Relaxed structures from a DFT study of Zn on S's site in free-standing monolayer 2H-WS2

They can include metastable forms and reference structures, such as a clean host or a free molecule. Learned potentials proposed many of the starting structures, and made any amorphous part.

A slab (S71W36Zn, charge +1, net moment 1 μB), relaxed in HSE06:
108
Lattice="18.9535 0 0 -9.4768 16.4142 0 0 0 19" pbc="T T F"
S 1.598 4.595 7.735
S 7.883 15.471 7.741
S 0.01 1.819 7.754
S 3.177 1.827 7.759
S 6.321 1.83 7.808
S 9.481 1.828 7.818
S 12.643 1.832 7.815
S 15.806 1.845 7.781
S -1.591 4.534 7.785
S 4.754 4.564 7.795
S 7.909 4.56 7.813
S 11.065 4.559 7.823
S 14.221 4.557 7.824
S -3.162 7.282 7.819
S -0.006 7.3 7.795
S 3.167 7.309 7.789
S 6.328 7.297 7.803
S 9.487 7.291 7.818
S 12.641 7.289 7.825
S -4.742 10.025 7.823
S -1.589 10.031 7.81
S 1.574 10.036 7.797
S 4.739 10.032 7.798
S 7.903 10.025 7.805
S 11.062 10.024 7.817
S -6.325 12.764 7.814
S -3.168 12.767 7.815
S -0.009 12.77 7.808
S 3.151 12.767 7.796
S 6.312 12.754 7.791
S 9.482 12.755 7.801
S -7.902 15.491 7.769
S -4.748 15.506 7.812
S -1.585 15.507 7.813
S 1.573 15.508 7.807
S 4.73 15.503 7.792
W 3.126 0.02 9.343
W 15.815 0 9.331
W -1.541 2.701 9.321
W 1.589 2.791 9.268
W 0.012 5.45 9.331
W 3.163 5.481 9.34
W 4.738 13.675 9.35
W 7.891 13.673 9.346
W 9.422 16.395 9.281
W 6.309 0.008 9.368
W 9.474 0.002 9.371
W 12.637 0.001 9.362
W 4.732 2.743 9.353
W 7.896 2.738 9.373
W 11.064 2.735 9.379
W 14.233 2.73 9.376
W -3.145 5.455 9.378
W 6.324 5.475 9.363
W 9.482 5.47 9.378
W 12.643 5.467 9.385
W -4.734 8.2 9.382
W -1.58 8.203 9.366
W 1.583 8.208 9.35
W 4.742 8.209 9.356
W 7.901 8.206 9.368
W 11.061 8.204 9.38
W -3.162 10.943 9.375
W -0.003 10.942 9.363
W 3.157 10.943 9.356
W 6.318 10.94 9.358
W 9.476 10.938 9.367
W 12.632 10.944 9.378
W -4.75 13.682 9.371
W -1.587 13.682 9.37
W 1.577 13.68 9.361
W 11.044 13.685 9.361
S 3.108 1.841 10.896
S 6.303 1.831 10.924
S 9.476 1.823 10.932
S 12.649 1.815 10.931
S 15.849 1.797 10.904
S -1.529 4.513 10.903
S 1.575 4.559 10.891
S 4.735 4.567 10.909
S 7.895 4.562 10.931
S 11.06 4.556 10.941
S 14.229 4.55 10.94
S -3.145 7.285 10.934
S 0.008 7.277 10.902
S 3.159 7.296 10.909
S 6.316 7.298 10.922
S 9.476 7.295 10.935
S 12.64 7.292 10.943
S -4.738 10.031 10.936
S -1.576 10.028 10.926
S 1.58 10.027 10.915
S 4.736 10.032 10.915
S 7.893 10.032 10.924
S 11.053 10.032 10.935
S -6.331 12.779 10.929
S -3.167 12.773 10.93
S -0.001 12.767 10.922
S 3.161 12.767 10.914
S 6.314 12.767 10.911
S 9.467 12.768 10.916
S -7.94 15.548 10.899
S -4.767 15.52 10.912
S -1.588 15.507 10.928
S 1.582 15.501 10.923
S 4.754 15.504 10.901
S 7.888 15.509 10.896
Zn 0.199 1.738 11.265

A slab (S71W36Zn, charge +1, net moment 1 μB), relaxed in HSE06:
108
Lattice="18.9535 0 0 -9.4768 16.4142 0 0 0 19" pbc="T T F"
S 0 1.823 7.46
S 3.154 1.846 7.526
S 15.8 1.846 7.523
S -1.597 4.544 7.523
S 1.596 4.543 7.524
S -7.918 15.495 7.525
S 7.92 15.495 7.524
S 6.315 1.831 7.573
S 9.476 1.829 7.58
S 12.638 1.831 7.571
S 4.742 4.561 7.573
S 7.898 4.562 7.584
S 11.055 4.562 7.583
S 14.21 4.562 7.571
S -3.165 7.29 7.571
S 0 7.292 7.559
S 3.164 7.289 7.572
S 6.32 7.294 7.584
S 9.476 7.295 7.588
S 12.632 7.295 7.583
S -4.743 10.028 7.58
S -1.582 10.029 7.571
S 1.582 10.028 7.571
S 4.743 10.028 7.58
S 7.899 10.028 7.584
S 11.054 10.028 7.584
S -6.325 12.764 7.573
S -3.162 12.765 7.572
S 0 12.767 7.572
S 3.162 12.765 7.571
S 6.326 12.764 7.572
S 9.477 12.761 7.573
S -4.741 15.504 7.561
S -1.58 15.505 7.572
S 1.58 15.505 7.571
S 4.742 15.504 7.559
W 0 0.053 9.043
W -1.534 2.71 9.041
W 1.533 2.709 9.043
W 3.126 0.019 9.091
W 6.309 0.005 9.126
W 9.477 0.001 9.132
W 12.645 0.005 9.123
W 15.828 0.019 9.089
W 4.722 2.737 9.125
W 7.892 2.736 9.139
W 11.061 2.736 9.138
W 14.232 2.737 9.121
W -0.001 5.433 9.089
W 3.151 5.456 9.123
W 6.315 5.47 9.141
W 9.476 5.47 9.145
W 12.638 5.47 9.139
W 15.801 5.456 9.122
W -4.737 8.202 9.138
W -1.58 8.197 9.123
W 1.579 8.197 9.124
W 4.736 8.202 9.138
W 7.896 8.207 9.146
W 11.056 8.207 9.145
W -6.321 10.946 9.139
W -3.16 10.942 9.132
W 0 10.939 9.128
W 3.161 10.942 9.132
W 6.321 10.946 9.138
W 9.476 10.945 9.141
W -4.747 13.683 9.125
W -1.582 13.68 9.129
W 1.583 13.68 9.128
W 4.747 13.683 9.124
W 7.907 13.692 9.123
W 11.046 13.692 9.124
S 3.088 1.821 10.648
S 15.867 1.822 10.645
S -1.543 4.499 10.646
S 1.541 4.499 10.647
S -7.931 15.565 10.648
S 7.931 15.566 10.647
S 6.299 1.822 10.688
S 9.477 1.822 10.694
S 12.655 1.822 10.685
S 4.726 4.552 10.69
S 7.893 4.556 10.701
S 11.06 4.556 10.7
S 14.227 4.552 10.688
S -3.148 7.279 10.686
S 0 7.259 10.665
S 3.148 7.28 10.687
S 6.313 7.293 10.701
S 9.477 7.295 10.705
S 12.64 7.293 10.7
S -4.737 10.031 10.694
S -1.577 10.022 10.685
S 1.578 10.022 10.685
S 4.737 10.032 10.694
S 7.896 10.036 10.701
S 11.057 10.035 10.701
S -6.326 12.783 10.687
S -3.165 12.772 10.686
S 0.001 12.766 10.685
S 3.166 12.772 10.685
S 6.326 12.783 10.687
S 9.476 12.78 10.69
S -4.769 15.52 10.667
S -1.587 15.504 10.686
S 1.588 15.505 10.685
S 4.77 15.521 10.664
Zn 0 1.824 11.54

A slab (S71W36Zn, net moment 2 μB), relaxed in HSE06:
108
Lattice="18.9535 0 0 -9.4768 16.4142 0 0 0 19" pbc="T T F"
S 0 1.824 7.828
S 3.182 1.82 7.797
S 6.324 1.825 7.834
S 9.477 1.824 7.841
S 12.63 1.825 7.834
S 15.772 1.82 7.798
S -1.587 4.581 7.798
S 1.587 4.582 7.797
S 4.743 4.562 7.834
S 7.899 4.56 7.84
S 11.055 4.56 7.84
S 14.211 4.562 7.835
S -3.162 7.3 7.834
S 0 7.299 7.833
S 3.163 7.3 7.834
S 6.319 7.296 7.84
S 9.477 7.295 7.843
S 12.635 7.296 7.84
S -4.739 10.03 7.841
S -1.58 10.033 7.837
S 1.58 10.033 7.837
S 4.739 10.031 7.841
S 7.897 10.029 7.84
S 11.057 10.029 7.84
S -6.315 12.761 7.834
S -3.157 12.765 7.837
S 0 12.767 7.839
S 3.158 12.765 7.837
S 6.316 12.761 7.834
S 9.477 12.761 7.834
S -7.882 15.485 7.797
S -4.735 15.5 7.833
S -1.577 15.502 7.837
S 1.578 15.502 7.837
S 4.736 15.5 7.834
S 7.883 15.485 7.797
W 1.61 2.754 9.331
W 17.344 2.753 9.332
W 9.477 16.379 9.331
W 3.148 0.007 9.374
W 6.319 0.001 9.392
W 9.477 -0.001 9.397
W 12.635 0.001 9.392
W 15.807 0.007 9.374
W 4.738 2.733 9.385
W 7.897 2.736 9.398
W 11.057 2.736 9.398
W 14.215 2.733 9.386
W -3.157 5.473 9.386
W 0 5.458 9.374
W 3.157 5.473 9.385
W 6.319 5.472 9.397
W 9.477 5.471 9.4
W 12.635 5.472 9.397
W -4.738 8.206 9.398
W -1.581 8.207 9.392
W 1.581 8.207 9.392
W 4.738 8.207 9.398
W 7.897 8.207 9.4
W 11.057 8.207 9.4
W -6.318 10.943 9.398
W -3.158 10.943 9.397
W 0 10.942 9.396
W 3.159 10.943 9.397
W 6.319 10.943 9.398
W 9.477 10.941 9.397
W -7.895 13.68 9.385
W -4.739 13.677 9.392
W -1.58 13.679 9.396
W 1.581 13.679 9.396
W 4.74 13.677 9.392
W 7.896 13.68 9.385
S 3.135 1.822 10.935
S 15.818 1.822 10.936
S -1.567 4.54 10.935
S 1.567 4.54 10.935
S 4.735 4.557 10.946
S 14.219 4.557 10.946
S 0 7.283 10.94
S 9.477 12.771 10.946
S -7.907 15.524 10.935
S -4.749 15.509 10.94
S 4.75 15.508 10.94
S 7.908 15.523 10.935
S 6.312 1.823 10.951
S 9.477 1.823 10.956
S 12.642 1.823 10.952
S 7.896 4.559 10.957
S 11.058 4.559 10.957
S -3.155 7.29 10.952
S 3.156 7.291 10.951
S 6.317 7.294 10.957
S 9.477 7.295 10.958
S 12.637 7.294 10.957
S -4.737 10.031 10.956
S -1.578 10.028 10.954
S 1.579 10.029 10.954
S 4.738 10.031 10.956
S 7.898 10.032 10.957
S 11.056 10.032 10.957
S -6.32 12.772 10.951
S -3.16 12.768 10.954
S 0 12.767 10.954
S 3.161 12.769 10.954
S 6.321 12.772 10.951
S -1.582 15.503 10.954
S 1.582 15.503 10.954
Zn 0.003 1.824 11.203

A slab (S71W36Zn), relaxed in HSE06:
108
Lattice="18.9535 0 0 -9.4768 16.4142 0 0 0 19" pbc="T T F"
S 0.02 1.836 7.811
S 3.209 1.819 7.79
S 6.339 1.823 7.824
S 9.482 1.824 7.834
S 12.628 1.827 7.83
S 15.764 1.825 7.782
S -1.572 4.525 7.837
S 1.6 4.604 7.791
S 4.765 4.575 7.816
S 7.918 4.567 7.835
S 11.069 4.566 7.847
S -0.005 7.286 7.844
S 3.169 7.313 7.825
S 6.335 7.309 7.835
S 1.57 10.027 7.837
S 4.742 10.035 7.835
S 7.909 10.039 7.847
S -0.016 12.757 7.84
S 3.144 12.755 7.826
S 6.317 12.759 7.831
S -7.924 15.526 7.838
S -4.749 15.502 7.843
S -1.587 15.496 7.836
S 1.562 15.495 7.825
S 4.707 15.484 7.805
S 7.884 15.476 7.784
S 14.226 4.561 7.854
S -3.157 7.276 7.862
S 9.493 7.305 7.852
S 12.645 7.297 7.864
S -4.744 10.027 7.869
S -1.591 10.02 7.855
S 11.062 10.038 7.864
S -6.333 12.778 7.862
S -3.174 12.761 7.855
S 9.483 12.775 7.855
W 18.833 0.029 9.343
W 17.337 2.617 9.341
W 1.655 2.778 9.32
W 6.298 16.403 9.35
W 3.154 0.041 9.383
W 6.317 0.005 9.392
W 4.761 2.745 9.369
W 7.907 2.739 9.39
W 11.059 2.734 9.396
W 14.216 2.719 9.393
W -3.142 5.444 9.411
W 0.033 5.445 9.384
W 3.179 5.486 9.369
W 6.335 5.481 9.386
W 9.488 5.475 9.403
W 12.644 5.466 9.414
W -4.731 8.198 9.425
W -1.577 8.193 9.412
W 1.583 8.203 9.392
W 4.746 8.213 9.391
W 7.906 8.215 9.404
W 11.064 8.211 9.419
W -3.163 10.94 9.418
W -0.005 10.936 9.402
W 3.154 10.939 9.391
W 6.318 10.946 9.397
W -6.322 10.954 9.425
W 9.476 10.953 9.415
W -7.913 13.707 9.411
W -4.749 13.687 9.412
W -1.588 13.677 9.402
W 1.57 13.673 9.388
W 4.726 13.67 9.378
W 7.883 13.688 9.394
W -0.006 16.411 9.39
W 3.145 16.407 9.377
S 6.322 1.832 10.944
S 12.634 1.808 10.947
S 15.796 1.764 10.945
S 3.172 1.853 10.937
S -1.533 4.458 10.925
S 1.612 4.554 10.937
S 4.754 4.568 10.931
S 0.012 7.269 10.95
S 3.168 7.294 10.945
S 3.152 12.764 10.944
S 6.304 12.773 10.948
S -4.754 15.525 10.949
S 1.574 15.497 10.944
S 4.727 15.496 10.925
S 7.846 15.534 10.946
S -7.961 15.593 10.925
S 9.478 1.82 10.951
S 14.227 4.538 10.964
S 7.903 4.561 10.952
S 11.06 4.552 10.964
S -3.143 7.269 10.975
S 6.323 7.299 10.952
S 9.479 7.296 10.967
S 12.641 7.288 10.978
S -4.738 10.031 10.98
S -1.576 10.022 10.969
S 1.58 10.023 10.954
S 4.736 10.033 10.951
S 7.893 10.038 10.964
S 11.053 10.039 10.978
S -6.332 12.794 10.975
S -3.164 12.773 10.968
S -0.003 12.765 10.955
S 9.464 12.787 10.965
S -1.585 15.506 10.953
Zn 0.156 1.918 11.218

A slab (S71W36Zn), relaxed in HSE06:
108
Lattice="18.9535 0 0 -9.4768 16.4142 0 0 0 19" pbc="T T F"
S -0.005 1.823 7.825
S 3.189 1.814 7.782
S 6.326 1.824 7.832
S 9.479 1.825 7.842
S 12.633 1.826 7.839
S 15.783 1.827 7.814
S -1.593 4.57 7.809
S 1.583 4.589 7.784
S 4.743 4.562 7.831
S 7.9 4.56 7.841
S 11.056 4.56 7.845
S 14.211 4.562 7.841
S -3.164 7.297 7.84
S -0.004 7.3 7.832
S 3.162 7.301 7.831
S 6.32 7.297 7.84
S 9.477 7.295 7.845
S 12.634 7.296 7.845
S -4.739 10.029 7.844
S -1.581 10.032 7.839
S 1.58 10.034 7.837
S 4.739 10.032 7.84
S 7.898 10.029 7.842
S 11.057 10.028 7.843
S -6.317 12.76 7.837
S -3.157 12.764 7.838
S 0.001 12.767 7.839
S 3.159 12.767 7.838
S 6.317 12.763 7.835
S 9.477 12.761 7.837
S -7.887 15.481 7.796
S -4.733 15.497 7.831
S -1.576 15.501 7.837
S 1.58 15.503 7.839
S 4.738 15.504 7.836
S 7.886 15.49 7.804
W 1.616 2.752 9.303
W 9.489 16.385 9.336
W 3.145 0.002 9.368
W 6.319 0.001 9.391
W 9.477 -0.001 9.398
W 12.636 0.002 9.396
W 15.806 0.01 9.381
W 4.736 2.731 9.381
W 7.896 2.735 9.398
W 11.057 2.736 9.402
W 14.216 2.735 9.393
W 17.36 2.752 9.357
W -3.158 5.471 9.394
W -0.008 5.458 9.373
W 3.155 5.472 9.379
W 6.318 5.471 9.395
W 9.476 5.471 9.402
W 12.634 5.472 9.403
W -4.739 8.206 9.403
W -1.581 8.208 9.395
W 1.581 8.206 9.39
W 4.737 8.206 9.396
W 7.896 8.207 9.401
W 11.056 8.207 9.404
W -6.318 10.943 9.401
W -3.158 10.943 9.4
W 0 10.942 9.397
W 3.159 10.943 9.397
W 6.318 10.944 9.398
W 9.477 10.941 9.399
W -7.895 13.68 9.389
W -4.739 13.676 9.393
W -1.58 13.679 9.397
W 1.581 13.679 9.397
W 4.74 13.679 9.394
W 7.897 13.68 9.387
S 3.124 1.82 10.924
S 6.309 1.823 10.949
S 15.816 1.824 10.944
S -1.565 4.548 10.947
S 1.562 4.528 10.921
S 4.731 4.556 10.941
S 0.001 7.282 10.939
S 3.154 7.287 10.948
S 9.476 12.771 10.949
S -7.902 15.526 10.94
S -4.75 15.51 10.936
S 4.75 15.508 10.944
S 7.914 15.525 10.934
S 9.475 1.823 10.957
S 12.641 1.823 10.956
S 7.893 4.558 10.957
S 11.056 4.559 10.961
S 14.217 4.558 10.955
S -3.155 7.293 10.956
S 6.314 7.293 10.956
S 9.475 7.295 10.961
S 12.636 7.295 10.962
S -4.737 10.032 10.959
S -1.578 10.029 10.956
S 1.579 10.027 10.953
S 4.737 10.031 10.955
S 7.896 10.032 10.958
S 11.055 10.033 10.96
S -6.319 12.773 10.954
S -3.16 12.769 10.955
S 0.001 12.767 10.954
S 3.161 12.768 10.954
S 6.321 12.772 10.952
S -1.583 15.503 10.954
S 1.582 15.502 10.955
Zn -0.002 1.822 11.218

A slab (S71W36Zn, charge -1, net moment 1 μB), relaxed in r2SCAN+rVV10:
108
Lattice="19.0199 0 0 -9.5099 16.4717 0 0 0 19" pbc="T T F"
S 0.009 1.835 7.912
S 3.216 1.819 7.853
S 6.359 1.827 7.888
S 9.513 1.828 7.898
S 12.669 1.827 7.891
S 15.812 1.813 7.85
S -1.58 4.581 7.874
S 1.599 4.618 7.854
S 4.772 4.585 7.884
S 7.937 4.578 7.897
S 11.101 4.577 7.902
S 14.268 4.575 7.9
S -3.169 7.318 7.904
S -0.001 7.321 7.897
S 3.177 7.337 7.888
S 6.349 7.329 7.897
S 9.518 7.325 7.906
S 12.685 7.322 7.909
S -4.755 10.065 7.912
S -1.589 10.064 7.905
S 1.58 10.067 7.897
S 4.755 10.069 7.898
S 7.929 10.07 7.903
S 11.099 10.07 7.91
S -6.341 12.813 7.904
S -3.173 12.807 7.905
S -0.007 12.806 7.9
S 3.159 12.804 7.893
S 6.333 12.804 7.892
S 9.512 12.814 7.901
S 1.574 15.55 7.893
S 4.732 15.543 7.88
S 7.892 15.533 7.851
S -7.917 15.558 7.874
S -4.753 15.554 7.897
S -1.585 15.551 7.897
W 3.172 0.022 9.443
W 4.773 2.745 9.438
W 14.261 2.731 9.449
W 17.378 2.714 9.406
W 1.663 2.787 9.393
W 0.019 5.479 9.444
W 3.179 5.504 9.438
W 9.457 16.44 9.406
W 6.324 16.463 9.431
W 6.344 0 9.456
W 7.931 2.745 9.458
W 11.096 2.742 9.461
W -3.158 5.482 9.456
W 6.35 5.496 9.454
W 9.516 5.492 9.464
W 12.685 5.488 9.466
W -4.749 8.233 9.472
W -1.584 8.233 9.465
W 1.588 8.238 9.457
W 4.758 8.24 9.459
W 7.93 8.241 9.465
W 11.1 8.239 9.471
W -6.339 10.987 9.473
W -3.169 10.981 9.471
W -0.002 10.978 9.465
W 3.166 10.98 9.46
W 6.338 10.983 9.462
W 9.51 10.987 9.466
W -7.926 13.741 9.457
W -4.756 13.728 9.465
W -1.588 13.725 9.465
W 1.579 13.722 9.459
W 4.745 13.719 9.452
W 7.911 13.73 9.45
W -0.003 16.468 9.46
W 3.159 16.465 9.451
S 3.168 1.847 11.005
S 6.341 1.832 11.016
S 9.511 1.827 11.023
S 12.681 1.821 11.018
S 15.858 1.802 11.011
S -1.56 4.523 11
S 1.599 4.562 11.005
S 4.76 4.578 11.002
S 7.928 4.576 11.021
S 11.1 4.572 11.026
S 14.276 4.563 11.017
S -3.16 7.306 11.029
S 0.006 7.305 11.013
S 3.172 7.319 11.017
S 6.342 7.322 11.021
S 9.513 7.322 11.028
S 12.685 7.316 11.032
S -4.754 10.066 11.034
S -1.583 10.061 11.03
S 1.584 10.062 11.024
S 4.753 10.067 11.023
S 7.925 10.072 11.027
S 11.094 10.072 11.032
S -6.347 12.827 11.029
S -3.172 12.814 11.03
S -0.002 12.809 11.026
S 3.165 12.809 11.021
S 6.334 12.817 11.018
S 9.505 12.827 11.017
S -7.956 15.605 11
S -4.763 15.569 11.013
S -1.588 15.557 11.024
S 1.581 15.553 11.021
S 4.748 15.552 11.005
S 7.906 15.579 11.011
Zn 0.063 1.87 11.15

A slab (S71W36Zn, charge -1, net moment 3 μB), relaxed in r2SCAN+rVV10:
108
Lattice="19.0199 0 0 -9.5099 16.4717 0 0 0 19" pbc="T T F"
S 0 1.83 7.664
S 3.188 1.826 7.683
S 6.346 1.829 7.734
S 9.51 1.83 7.746
S 12.675 1.829 7.734
S 15.833 1.826 7.684
S -1.591 4.592 7.684
S 1.59 4.592 7.683
S 4.759 4.577 7.731
S 7.926 4.575 7.746
S 11.094 4.575 7.746
S 14.262 4.577 7.731
S -3.172 7.326 7.734
S 0 7.328 7.727
S 3.173 7.325 7.734
S 6.341 7.322 7.746
S 12.679 7.322 7.746
S -4.755 10.066 7.746
S -1.585 10.069 7.741
S 1.586 10.069 7.741
S 4.755 10.066 7.746
S 7.925 10.065 7.746
S 11.096 10.065 7.746
S -6.336 12.806 7.734
S -3.167 12.809 7.741
S 0.001 12.811 7.745
S 3.168 12.809 7.741
S 6.337 12.807 7.734
S 9.511 12.807 7.731
S -7.913 15.544 7.684
S 7.914 15.543 7.683
S -4.748 15.553 7.727
S -1.582 15.554 7.741
S 1.582 15.555 7.741
S 4.749 15.553 7.727
S 9.51 7.32 7.75
W 0 0.008 9.208
W -1.577 2.741 9.209
W 1.579 2.741 9.208
W 3.155 0.009 9.264
W 6.338 0 9.296
W 12.682 0 9.296
W 15.867 0.009 9.264
W 4.745 2.74 9.281
W 7.922 2.743 9.306
W 11.098 2.743 9.306
W 14.275 2.74 9.281
W -3.161 5.484 9.281
W 0 5.472 9.264
W 3.16 5.484 9.281
W 6.337 5.488 9.303
W 9.51 5.489 9.311
W 12.683 5.488 9.303
W -4.752 8.234 9.306
W -1.584 8.234 9.296
W 1.584 8.234 9.296
W 4.752 8.234 9.306
W 7.924 8.236 9.311
W 11.096 8.236 9.311
W -6.339 10.984 9.306
W -3.168 10.981 9.306
W 0 10.98 9.306
W 3.169 10.982 9.307
W 6.34 10.984 9.306
W 9.51 10.985 9.303
W -7.925 13.738 9.281
W -4.756 13.728 9.296
W -1.585 13.726 9.306
W 1.586 13.726 9.306
W 4.757 13.728 9.296
W 7.926 13.738 9.281
W 0 16.47 9.306
S 3.111 1.832 10.824
S 15.909 1.832 10.824
S -1.557 4.524 10.824
S 1.557 4.523 10.823
S 4.738 4.565 10.85
S 14.282 4.565 10.849
S 0 7.295 10.844
S 9.511 12.831 10.85
S -7.956 15.607 10.823
S -4.776 15.569 10.844
S 4.777 15.569 10.844
S 7.956 15.607 10.824
S 6.321 1.829 10.858
S 9.51 1.829 10.868
S 12.699 1.829 10.858
S 7.919 4.572 10.869
S 11.101 4.572 10.869
S -3.16 7.305 10.858
S 3.16 7.305 10.858
S 6.335 7.317 10.869
S 9.51 7.32 10.873
S 12.686 7.317 10.869
S -4.754 10.066 10.868
S -1.583 10.06 10.866
S 1.584 10.059 10.866
S 4.754 10.066 10.868
S 7.926 10.072 10.869
S 11.095 10.072 10.869
S -6.348 12.828 10.858
S -3.174 12.815 10.866
S 0.001 12.811 10.869
S 3.175 12.815 10.866
S 6.349 12.828 10.858
S -1.591 15.558 10.866
S 1.592 15.558 10.866
Zn 0.003 1.83 11.336

A slab (S71W36Zn, charge -1, net moment 1 μB), relaxed in HSE06:
108
Lattice="18.9535 0 0 -9.4768 16.4142 0 0 0 19" pbc="T T F"
S 3.206 1.813 7.837
S 15.755 1.807 7.834
S 1.593 4.603 7.839
S 7.865 15.479 7.834
S 0.008 1.829 7.891
S 6.337 1.821 7.869
S 9.48 1.822 7.879
S 12.625 1.821 7.873
S -1.575 4.565 7.859
S 4.756 4.569 7.866
S 7.909 4.563 7.878
S 11.062 4.561 7.883
S 14.218 4.56 7.882
S -3.158 7.293 7.886
S -0.001 7.294 7.881
S 3.166 7.312 7.87
S 6.327 7.304 7.878
S 9.485 7.3 7.887
S 12.641 7.297 7.89
S -4.739 10.03 7.893
S -1.584 10.028 7.887
S 1.574 10.032 7.879
S 4.738 10.034 7.879
S 7.902 10.035 7.884
S 11.06 10.035 7.89
S -6.32 12.769 7.886
S -3.162 12.763 7.887
S -0.008 12.761 7.882
S 3.148 12.759 7.875
S 6.311 12.759 7.873
S 9.479 12.77 7.883
S -7.889 15.504 7.858
S -4.738 15.501 7.88
S -1.58 15.496 7.879
S 1.568 15.495 7.874
S 4.715 15.489 7.862
W 3.16 0.023 9.422
W 6.322 0.001 9.433
W 4.757 2.736 9.416
W 7.904 2.736 9.435
W 11.056 2.733 9.438
W 14.209 2.722 9.427
W 17.317 2.703 9.384
W 1.656 2.775 9.371
W -3.149 5.464 9.434
W 0.019 5.458 9.423
W 3.169 5.486 9.416
W 6.329 5.477 9.43
W 9.483 5.473 9.441
W 12.64 5.469 9.442
W -4.733 8.204 9.449
W -1.579 8.204 9.443
W 1.582 8.209 9.434
W 4.742 8.212 9.435
W 7.902 8.212 9.441
W 11.061 8.21 9.447
W -6.318 10.949 9.449
W -3.159 10.942 9.448
W -0.003 10.94 9.442
W 3.154 10.941 9.437
W 6.316 10.945 9.438
W 9.477 10.948 9.443
W -7.898 13.692 9.434
W -4.74 13.68 9.442
W -1.583 13.677 9.441
W 1.573 13.674 9.436
W 4.728 13.671 9.428
W 7.884 13.682 9.428
W -0.003 16.41 9.436
W 3.147 16.408 9.428
W 6.3 16.406 9.409
W 9.424 16.384 9.384
S 3.161 1.842 10.979
S 6.32 1.826 10.989
S 9.478 1.821 10.994
S 12.636 1.815 10.99
S 15.799 1.796 10.984
S -1.558 4.509 10.975
S 1.597 4.548 10.979
S 14.224 4.547 10.99
S 4.745 4.563 10.975
S 7.901 4.561 10.993
S 11.06 4.556 10.998
S -3.15 7.281 11.001
S 0.006 7.28 10.986
S 3.162 7.294 10.989
S 6.321 7.297 10.993
S 9.479 7.297 11
S 12.64 7.291 11.004
S -4.738 10.031 11.006
S -1.578 10.026 11.003
S 1.579 10.027 10.997
S 4.737 10.033 10.995
S 7.897 10.037 10.999
S 11.055 10.037 11.004
S -6.325 12.782 11.001
S -3.162 12.77 11.003
S -0.002 12.765 10.998
S 3.154 12.765 10.993
S 6.311 12.772 10.991
S 9.471 12.781 10.99
S -7.928 15.548 10.974
S -4.747 15.515 10.986
S -1.583 15.503 10.996
S 1.575 15.498 10.993
S 4.731 15.498 10.978
S 7.877 15.524 10.983
Zn 0.063 1.866 11.166

A slab (S71W36Zn, charge -1, net moment 3 μB), relaxed in HSE06:
108
Lattice="18.9535 0 0 -9.4768 16.4142 0 0 0 19" pbc="T T F"
S 0 1.824 7.633
S 3.177 1.82 7.649
S 15.777 1.82 7.649
S -1.585 4.577 7.649
S 1.585 4.577 7.649
S -7.884 15.489 7.649
S 7.885 15.489 7.649
S 6.323 1.823 7.695
S 9.477 1.823 7.706
S 12.631 1.823 7.695
S 4.741 4.561 7.693
S 7.898 4.559 7.706
S 11.055 4.559 7.706
S 14.212 4.561 7.693
S -3.161 7.3 7.695
S 0 7.301 7.69
S 3.161 7.3 7.695
S 6.318 7.296 7.706
S 9.477 7.295 7.71
S 12.635 7.296 7.706
S -4.738 10.031 7.706
S -1.579 10.034 7.702
S 1.58 10.034 7.702
S 4.738 10.031 7.706
S 7.897 10.03 7.706
S 11.057 10.03 7.706
S -6.315 12.762 7.695
S -3.156 12.765 7.702
S 0 12.767 7.704
S 3.157 12.765 7.702
S 6.315 12.762 7.696
S 9.477 12.763 7.693
S -4.733 15.499 7.69
S -1.577 15.501 7.702
S 1.577 15.501 7.702
S 4.733 15.499 7.69
W 0 0.004 9.17
W 3.145 0.009 9.225
W 15.809 0.008 9.225
W -1.576 2.734 9.17
W 1.576 2.734 9.17
W 4.73 2.731 9.24
W 14.223 2.731 9.24
W -3.151 5.467 9.24
W 0 5.455 9.225
W 3.151 5.467 9.24
W -7.897 13.688 9.24
W 7.898 13.688 9.24
W 6.316 0 9.253
W 9.477 -0.001 9.262
W 12.637 0 9.253
W 7.895 2.734 9.261
W 11.059 2.734 9.261
W 6.315 5.47 9.259
W 9.477 5.47 9.266
W 12.638 5.47 9.259
W -4.736 8.206 9.261
W -1.579 8.205 9.253
W 1.579 8.206 9.253
W 4.736 8.206 9.261
W 7.896 8.208 9.266
W 11.057 8.208 9.266
W -6.317 10.946 9.261
W -3.158 10.943 9.262
W 0 10.942 9.261
W 3.158 10.943 9.262
W 6.318 10.946 9.261
W 9.477 10.946 9.259
W -4.739 13.68 9.253
W -1.58 13.679 9.261
W 1.58 13.679 9.261
W 4.74 13.68 9.253
S 3.106 1.826 10.78
S 6.301 1.823 10.81
S 9.477 1.823 10.819
S 12.652 1.823 10.81
S 15.847 1.826 10.78
S -1.555 4.513 10.78
S 1.555 4.513 10.78
S 4.723 4.551 10.803
S 7.892 4.557 10.82
S 11.061 4.557 10.82
S 14.23 4.551 10.803
S -3.15 7.281 10.81
S 0 7.273 10.797
S 3.15 7.282 10.81
S 6.313 7.292 10.82
S 9.477 7.295 10.823
S 12.64 7.292 10.82
S -4.737 10.031 10.819
S -1.578 10.025 10.817
S 1.578 10.025 10.817
S 4.738 10.031 10.819
S 7.898 10.036 10.82
S 11.056 10.036 10.82
S -6.325 12.781 10.81
S -3.163 12.77 10.817
S 0 12.767 10.819
S 3.163 12.77 10.817
S 6.325 12.781 10.81
S 9.477 12.784 10.803
S -7.925 15.547 10.78
S -4.758 15.513 10.798
S -1.585 15.504 10.817
S 1.585 15.504 10.817
S 4.758 15.514 10.797
S 7.925 15.547 10.78
Zn 0 1.824 11.367
